HSE06 gives Sr4Al6O12Te (I-43m, cubic) a formation enthalpy of -3.13 eV/atom.
r2SCAN predicts that Ti2RuNiBi2 (I-42d) has a formation enthalpy of -0.36 eV/atom.
MACE-MPA-0 (machine-learned potential) predicts that BaCa2CuSi2O8 (P-3m1) has a formation enthalpy of -2.71 eV/atom.
MACE-MPA-0 (machine-learned potential) predicts that V3Cr4 (R-3, rhombohedral) has a formation enthalpy of -0.07 eV/atom.
r2SCAN predicts that Si5C3Ge2 (P3m1, trigonal) has a formation enthalpy of 0.26 eV/atom.
SevenNet-l3i5 (machine-learned potential) predicts that Na2TlPSe4 (I-42m, tetragonal) has a formation enthalpy of -0.61 eV/atom.
HSE06 gives Rb2Hg3Pb2S8 (P-1, triclinic) a formation enthalpy of -0.44 eV/atom.
HSE06 gives ordered CdS0.25Se0.5Te0.25 (R3m, rhombohedral) (remark: doubtful: it includes the strain energy of another functional's geometry) a formation enthalpy of -0.68 eV/atom.
When TiNi3 (P63/mmc) is measured, the formation enthalpy is -140 kJ/mol, or -0.36 eV/atom (DO24). r2SCAN gives η-TiNi3 a formation enthalpy of -0.47 eV/atom.
vdW-DF2 gives Sc4CoCu3 (P4/mmm) a formation enthalpy of -0.38 eV/atom.
rVV10 gives C12H4F4Cl2O2 (P-1, triclinic) a formation enthalpy of -0.48 eV/atom.
LDA predicts that V2MoSn (Ama2, orthorhombic) (remark: doubtful: it includes the strain energy of another functional's geometry) has a formation enthalpy of -0.12 eV/atom.
r2SCAN+rVV10 gives Ti4InSiN2 (P-6m2, hexagonal) (remark: doubtful: it includes the strain energy of another functional's geometry) a formation enthalpy of -1.31 eV/atom.
N12 gives Cu2CdPbTe4 (I-42m, tetragonal) a formation enthalpy of -0.12 eV/atom.
MS2 gives MgCu2SiSSe3 (Cm) (remark: doubtful: it includes the strain energy of another functional's geometry) a formation enthalpy of -0.55 eV/atom.
PET-OMat-S (machine-learned potential) gives Ce4Pt3Au (Pmm2, orthorhombic) a formation enthalpy of -0.97 eV/atom.